First-principles data

According to rev-vdW-DF2, the dissociation of adsorbed CHNC(CH₃)NC into adsorbed CNC(CH₃)NC and H on Ru(0001) (remark: this method missed its lab check) has an activation barrier from the adsorbed reactant of 0.38 eV.
At the RPBE//rev-vdW-DF2 level, Mo(C$_{6}$H$_{6}$)(CO)$_{3}$* dissociation into Mo(C$_{6}$H$_{6}$)(CO)$_{2}$* and CO* on O-precovered Mo(110) (11.4 O/nm²) (1.75 nm² cell) (remark: the layer rearranges into a higher form than its reference, and a lower one may exist; the layer has a lower arrangement that the search missed; the reactant is unbound in this method, so this means little) shows an activation barrier from the adsorbed reactant of 0.42 eV.